## silicon (Si), neutral point defect Cu_i, 32-atom cell, from the pure elements
SevenNet-l3i5 (machine-learned potential) results
ΔEf: 1.19 eV

## SbAs3Ta4O16 in P2, monoclinic
HSE06 results
remark: doubtful: it includes the strain energy of another functional's geometry
ΔE_mix vs. Pnna AsTaO4 and Pnna SbTaO4: -0.958 meV/atom

## ordered LaGa0.5Al0.5O3(100) surface in I4/m, tetragonal, 10.8 Å film
PBEsol results
mean distance to the closest neighbouring atom: 1.984 Å
slab thickness between the outermost nuclei: 10.12 Å
separation of the closest pair of atoms: 1.811 Å

## WMoTe4 in Pmn21
rev-vdW-DF2 results
cell volume per atom: 25.9 Å³ per atom

## CrCdSTe in P3m1, trigonal
PBE results
density of states within about 0.2 eV of the Fermi energy: 0.554 states/eV per atom
⟨vF⟩: 3.442 10⁵ m/s
spin polarization around the Fermi energy: 2.92 %
maximum atom-resolved spin moment: 3.300 Bohr magnetons

## MoCo2B4, (001) film, about 12 Å thick, with Ni for the outermost Co
LDA results
WF: 5.34 eV

## BaPbTi2O6 in I4mm
MACE-MPA-0 (machine-learned potential) results
cell volume per atom: 14.2 Å³ per atom

## InAlCTe(11-20) surface in R3m, rhombohedral, 7.1 Å film
PBEsol results
mean distance to the closest neighbouring atom: 2.202 Å
slab thickness between the outermost nuclei: 6.837 Å
separation of the closest pair of atoms: 1.907 Å

## zinc telluride (ZnTe), (10-10)-cut slab, about 11 Å thick, with S for the outermost Te
PBE results
mean distance to the closest neighbouring atom: 2.488 Å
z_max − z_min of the atomic positions: 8.149 Å
distance from a substituent to the closest unsubstituted atom of the slab: 2.247 Å

## Mn2NiO3 in P-3m1
rigid-ion Morse (force field) results
cell volume per atom: 10.3 Å³ per atom

## Ag4Li3Zn in Im-3m, cubic
PET-OMat-S (machine-learned potential) results
cell volume per atom: 15.9 Å³ per atom

## Ti5MoN6(100) surface in C2/m, monoclinic, 13.4 Å film
PET-OMat-S (machine-learned potential) results
γ_surf: 2.41 J/m^2

## ordered Hg0.5Zn0.5S in P3m1, trigonal, point defect P_S (site 1 of 6), 1 in 18
PBEsol results
ΔE_sub: 1.46 eV

## ordered Cs1.5K0.5PO3F in Pmn2_1, orthorhombic
LAK results
remark: doubtful: it includes the strain energy of another functional's geometry
formation enthalpy: -2.66 eV/atom

## ordered Sn0.8Ge0.2Se0.2Te0.8(11-20) surface in R3m, rhombohedral, 8.7 Å film
r2SCAN results
EA: 3.95 eV

## Re3Co(10-10) surface in P6_3/mmc, hexagonal, 13.8 Å film
r2SCAN+rVV10 results
density of states within about 0.2 eV of the Fermi energy: 0.897 states/eV per atom

## Mo4S3Se5 in P3m1, Nb substituting for Mo (site 2 of 4), 1 in 12
PBEsol results
calculated E_gap (HOMO-LUMO): 0.000 eV

## Pt5Rh3 in I4/mmm
PBE results
compression modulus: 252 GPa

## ordered Al1.25In0.75O3 in P1, triclinic
rSCAN results
calculated VBM–CBM gap: 3.59 eV

## ordered H2Cd0.5Zn0.5O2 in P2/m, monoclinic, neutral point defect V_H (site 2 of 2), 30-atom cell
r2SCAN+D3(BJ) results
total spin moment per cell: 1 Bohr magnetons
maximum atom-resolved spin moment: 0.422 Bohr magnetons

## rutile hafnium oxide(001) surface, 4.9 Å film
PBE results
E_vac − E_VBM: 4.75 eV

## CdCl2 in R-3m, sheet, 1 layer
HSE06@PBE results
EA: 3.61 eV

## MoVTe4 in P-6m2, neutral Mo vacancy, 24-atom cell
rev-vdW-DF2 results
density of states within about 0.4 eV of the Fermi energy: 0.662 states/eV per atom
spin polarization around the Fermi energy: -6.99 %
total spin moment per cell: 3.367 Bohr magnetons
maximum atom-resolved spin moment: 0.841 Bohr magnetons

## Zr2CN(110) surface in P4/mmm, tetragonal, 6.9 Å film
PBEsol results
mean distance to the closest neighbouring atom: 2.251 Å
slab thickness between the outermost nuclei: 4.707 Å
separation of the closest pair of atoms: 2.182 Å